Task: estimate the rev-vdW-DF2 result for CH₃N(C)CH₂CNCH₃* → CH₃N(C)CH₂CNCH₂* + H* on Ni(111) (remark: not checked against measurements).
Answer: reaction energy (each species adsorbed separately) 0.43 eV

Q: What does r2SCAN+rVV10 give for the etch step (*Si)2SiF2 + HF(g) → (*Si)SiF3 + *SiH (HF breaking the Si-Si back bond; once the site has reacted with 1 HF) on mono-H-terminated Si(111), one H per top-layer Si (cell area 1.15 nm²) (remark: not checked against measurements)?
A: The adsorption energy before reaction (negative if bound) is -0.28 eV and the reaction energy (from the separated reactants to the product) is -1.24 eV.

Q: What does HISS give for In on Hf's site next to a vacancy of O in monoclinic HfO2 (P21/c) (on the O site with 3 Hf neighbours at a mean 2.08 Å, net spin 1 μB at charge 0 and 0 μB at charge -1) (remark: one charge is never the lowest (negative U); one vibration describes it poorly; the host also self-traps holes; such values missed their lab check)?
A: The emission width at 0 K (hole capture at charge -1) is 0.47 eV.

Task: estimate the B3LYP-D4/C-PCM result for the first transition state in the aqueous oxidation of the Si-Si bond of Si(SiH3)3-SiH3 (a cluster model of silicon) by H2O2 (3 further explicit waters, etchant at 1 mol/L, multistep oxidation; at this point: Si-O forms and 2 H transfers).
Answer: Si-Si distance (bond to the leaving group) 2.353 Å and magnitude of the imaginary frequency 352 cm-1

Q: What does transition-state theory on r2SCAN+rVV10 give for an adsorbed Co monomer on Cu(100) stretched biaxially by 3% (remark: not checked against measurements)?
A: The rate per path of hopping in the easiest direction (25 °C) is 8.0 s⁻¹, the rate per path of hopping in the easiest direction (100 °C) is 1800 s⁻¹, the rate per path of hopping in the easiest direction (250 °C) is 850000 s⁻¹ and the rate per path of hopping in the easiest direction (400 °C) is 2.6e+07 s⁻¹.

Task: estimate the transition-state theory on rev-vdW-DF2//r2SCAN+rVV10 result for the reaction Hf(OtBu)4 → Hf(OtBu)3* + OtBu* (Hf(OtBu)4 = tetrakis(tert-butoxo)hafnium) at a full inhibitor layer of butanethiol (bound by BuSH → C4H9S* + ½ H2; 5.7 per nm²), less one molecule per cell, on clean (0001) surface of ruthenium (at a gas pressure of 10 Pa, in a 1.57 nm² simulation cell) (remark: not checked against measurements; from a constrained structure, not a true saddle; the inhibitors move aside, over an unknown barrier; with estimated vibrations).
Answer: log10 of the rate constant of the reaction from the adsorbed state in s⁻¹ (250 °C) -55.2

Task: estimate the DFT (LDA) result for t-ZrO₂:Cr (P42/nmc) with 18.8% Cr on the cation sublattice and 4.69% charge-compensating V_O on the O sublattice (stress-free, Zr₂₆Cr₆O₆₁ SQS supercell, one configuration) (remark: not checked against measurements; the tetragonal cell is distorted, and is tetragonal only on average).
Answer: shortest edge of the pseudocubic cell 4.986 Å, middle edge of the pseudocubic cell 5.019 Å and longest edge of the pseudocubic cell 5.046 Å

Q: What does DFT (PBEsol) give for perovskite CaTiO3 with 3 Sn for Ti in 8 formula units (one quasi-random cell, stress-free, space group P1, pseudocubic axes a ≤ b ≤ c, single domain at 0 K and fixed strain) (remark: the same calculation in r2SCAN+rVV10 missed its lab check; seems to include a switch that may be irreversible; the cell is polar, so this may be a frozen ferroelectric's response; r2SCAN+rVV10 overestimates undoped CaTiO3's permittivity)?
A: The permittivity between fields of ±1 MV/cm (along b) is 133, the polarization induced by 1 MV/cm (along b, in the stiffer sense) is 8.30 μC/cm², the energy density stored at 1 MV/cm (along b, in the stiffer sense) is 3.02 J/cm³, the polarization induced by 1 MV/cm (along b, in the softer sense) is 15.11 μC/cm² and the energy density stored at 1 MV/cm (along b, in the softer sense) is 4.96 J/cm³.